{"formula": "BiSb3Te6", "sg": "R3m", "xc": "LDA", "remark": "doubtful: it includes the strain energy of another functional's geometry", "ΔEf [eV/atom]": -0.1}
{"formula": "Ca2LaAl9", "sg": "R-3m", "xc": "OFR2", "remark": "doubtful: it includes the strain energy of another functional's geometry", "ΔEf [eV/atom]": -0.3}
{"formula": "beta-BaZrP2O8", "xc": "SevenNet-0+D3(BJ) (machine-learned potential)", "ΔEf [eV/atom]": -2.9}
{"formula": "K2Al2Po3Te", "sg": "Fmm2", "xc": "LDA", "ΔEf [eV/atom]": -0.7}
{"formula": "La-Zn-Cd compound LaZnCd", "sg": "P63/mmc", "xc": "LDA+SOC", "remark": "doubtful: it includes the strain energy of another functional's geometry", "ΔEf [eV/atom]": -0.3}
{"formula": "CsKCu2Cd2S4", "sg": "Cmm2", "xc": "LDA", "ΔEf [eV/atom]": -0.8}
{"formula": "sodium strontium niobium oxide (NaSr2Nb3O10)", "sg": "P4/mmm", "xc": "PBEsol", "ΔEf [eV/atom]": -2.8}
{"formula": "ZrAuBr6", "sg": "P-1", "xc": "MS-B86bl", "remark": "doubtful: it includes the strain energy of another functional's geometry", "ΔEf [eV/atom]": -0.8}
{"formula": "MgCu2SiS4", "sg": "I-42m", "xc": "PET-OMAD-S (machine-learned potential)", "ΔEf [eV/atom]": -0.8}
{"formula": "Zn-Pb-Bi compound ZnPbBi2", "sg": "I-42d", "xc": "vdW-DF-cx", "remark": "doubtful: it includes the strain energy of another functional's geometry", "ΔEf [eV/atom]": 0.2}
{"formula": "Ti2NbGe2Si4", "sg": "C222", "xc": "HSE06", "ΔEf [eV/atom]": -0.5}
{"formula": "Sr5Ca3Ru2N8", "sg": "P1", "xc": "AM05", "remark": "doubtful: it includes the strain energy of another functional's geometry", "ΔEf [eV/atom]": -0.8}